compound	symmetry	case	functional	remark	result
(101̄1)-oriented NbP surface	P6̄m2, No. 187	Nb termination above P	r²SCAN	-	E_vac − EF 3.59 eV
(110)-oriented In₄GeS₄ surface	Pa3̄, No. 205	a half layer of In₂Ge₂S₂ termination above In, from the bulk band edges	HSE	-	E_vac − E_CBM 4.30 eV
o-HfO₂	Pca2₁, No. 29	Sn_Hf center	r2SCAN with HSE06 band edges	further charges may be stable	zero-phonon line for hole capture in charge state -2 4.16 eV; Franck–Condon relaxation energy on hole trapping by the -2 charge state 1.13 eV; mean phonon energy Eph for capture of a hole by the -2 charge state 62 meV; S (Huang–Rhys, lower bound) for h⁺ capture at q = -2 18.0; classical hole capture barrier (q = -2) 2.04 eV; vertical emission energy for radiative hole capture by the -2 state 3.03 eV
(001)-oriented VTiY₂O₆ surface	P2₁/c, No. 14	a half layer of Y₂O₂ termination above 2 O, TiV, 2 O, Y₂O₂ and 2 O, from the bulk band edges	HSE	-	ionization potential 2.30 eV
BaHo2PdO5	P4/mbm	(110) surface, ending in half a plane of Ba2O2 over Ho	r²SCAN	4f levels left out	filled surface-state level above Ev 0.22 eV; E_CBM − ESS (lowest unoccupied surface state) 0.16 eV; isotropic surface stress f (tensile positive) 1.3 N/m
AgLa₃O₆	P2/m, No. 10	self-localized hole	r²SCAN	-	stabilisation energy of the self-trapped state 0.34 eV; level energy relative to the VBM (E − E_VBM) 1.44 eV; distortion energy E_dist 1.10 eV
ZrHfO₄	Pc, No. 7	La_Hf–Al_Zr pair, alloy in an ordered configuration	HSE	the host may rearrange around Al_Zr–La_Hf(+1); the host may rearrange around Al_Zr–La_Hf(0)	(0/+1) charge transition level above the VBM 0.60 eV; (0/+1) charge transition level below the CBM 4.99 eV
(101̄1)-oriented Hf₈C₅N₃ surface	R3̄m, No. 166	a half layer of Hf termination above C₃N	r²SCAN	-	E_vac − EF 3.50 eV